DFT results

Task: estimate the r²SCAN with HSE06 band edges result for a H interstitial in tetragonal Y2Mo3O12 (yttrium molybdate) in P-42_1m (remark: further charges may be stable).
Answer: no. of unpaired e⁻ (charge +1) 0.00 and no. of unpaired e⁻ (charge 0) 1